First-principles data

LDA gives Sr2CaHg3 (P-3m1) a calculated E_gap of 0.00 eV. HSE gives Hg2SeTe(11-20) (P3m1) (4.5 Å film) a calculated E_gap of 2.23 eV. WC gives LaAl4(100) (I4/mmm) (4.3 Å film) a calculated E_gap of 0.00 eV. rSCAN gives rock-salt indium(III) phosphide(110) (9.7 Å film) a calculated E_gap of 0.00 eV. Measurements on bulk InP (zincblende, F-43m) find a band gap of 1.34 eV (298 K, direct).